Computed values

r2SCAN on HSE06 geometries predicts that the (B(Ga)–N(i)) defect complex in wurtzite gallium nitride (space group P6_3mc) (charge +1, spin 1, about Cs symmetry, nucleus: N with 1 N at 1.27 Å and 2 Ga at 1.96 Å, part of the defect, 1.27 Å from the atom with the most spin) (remark: in a test radical the isotropic part was over 25% off the all-electron value) has an a_iso(¹⁴N) of 22.2 MHz and a ¹⁴N dipolar HFCC A_dip (A∥ = A_iso + 2A_dip) of 12.4 MHz.